Computed values

| Compound | Space group | Theory | Result |
|---|---|---|---|
| C6H12CaO14P2 | #2 | r²SCAN+rVV10 | compression modulus 20 GPa |
| Ti3NbC2As2 | P3m1 | r²SCAN | Ti 3d contribution to N(E_F) in states per eV per Ti atom 0.80; Nb 4d contribution to N(E_F) in states per eV per Nb atom 0.84; C 2p contribution to N(E_F) in states per eV per C atom 0.12; As 4s contribution to N(E_F) in states per eV per As atom 0.017; As 4p contribution to N(E_F) in states per eV per As atom 0.38 |
| Cu2Ir2La3Si4 | #71 | r²SCAN | compression modulus 120 GPa |
| SrIr2Al3 | Cmcm | r²SCAN | N(E_F) with SOC 0.40 per eV per atom |
| SnY2Se | #166 | r²SCAN+rVV10 | color coordinate L* 69; CIELAB a* 0.00; b* value 3; metric chroma C*_ab 3 |
| Sr4GeP4 | #137 | r²SCAN+rVV10 | basal-plane hole effective mass 0.78 m₀; c-axis hole mass m_h,c 3.6 m₀ |
| Pt2U | #63 | r²SCAN | DOS at the Fermi level 0.61 per eV per atom |
| Co4CdO8 | #12 | r²SCAN+U shifted to the HSE06 gap | calculated energy difference ΔE (absorption onset minus band gap) 0.07 eV; threshold energy for direct absorption of 10 per micrometer 2.98 eV; α_dir(589 nm) 0.00 per μm; ideal solar cell efficiency η (thickness L = 0.5 μm, direct absorption) 12.7 % |
| CsTi3Si2O(PO4)6 | C2/c | r²SCAN+U | electron effective mass 17.00 m₀ |
| Pt7CaSb2P2 | #139 | r²SCAN | σ_abs/V for a small spherical nanoparticle in water at λ = 400–700 nm 13 μm²/μm³; σ_abs/V for a small spherical nanoparticle in water at λ = 700–1350 nm 4.3 μm²/μm³ |
| HfAsS | #71 | r²SCAN | Re(ε) at 633 nm 16; absorptive part ε_2 of the complex permittivity for 633 nm light 16 |
| CaGdPt2 | P4/mmm | r²SCAN | maximum ρλ over the transport axes 18.5 ×10⁻¹⁶ Ω m² |
| MnCu6O8 | #225 | r²SCAN+U | stiffness coefficient c11 204 GPa; stiffness coefficient c12 122 GPa; stiffness coefficient c44 31.1 GPa |
| Ba2Pt2In | C2/c | r²SCAN | compression modulus 58 GPa |
| Cr4WSc | #216 | r²SCAN | color coordinate L* 85; CIELAB a* 0.00; b* value 2; metric chroma C*_ab 2 |
| C12H12FNO3 | #2 | r²SCAN+rVV10 | electron effective mass 4.80 m₀ |